Ti5Pt6Zn (Immm) | DFT (r2SCAN) | net magnetic moment μ 0.00 μB per atom
ZnMnP2O7 (P21/c) | r2SCAN+U | net magnetic moment μ 0.00 μB per atom
RbHgRu2O8 (C2/m) | DFT (r2SCAN) | net magnetic moment μ 0.00 μB per atom
MnSn2F6 (C2/c) | r2SCAN+U+rVV10 | net magnetic moment μ 0.56 μB per atom
L21 Ru2VGe | DFT (r2SCAN) | net magnetic moment μ 0.25 μB per atom
Cs2NpBr4Cl2 (C2/m) | r2SCAN+U | net magnetic moment μ 0.00 μB per atom
Ti6VIn (R-3m) | DFT (r2SCAN) | net magnetic moment μ 0.58 μB per atom
K3Ce(PO4)2 (P21/m) | r2SCAN+U | net magnetic moment μ 0.07 μB per atom
BaSr17 (C2/m) | DFT (r2SCAN) | net magnetic moment μ 0.00 μB per atom
BaCrOsO6 (P312) | DFT (r2SCAN) | net magnetic moment μ 0.00 μB per atom
La12InSn3 (P4/mmm) | DFT (r2SCAN) | net magnetic moment μ 0.21 μB per atom
Na5WO6 (C2/m) | DFT (r2SCAN) | net magnetic moment μ 0.08 μB per atom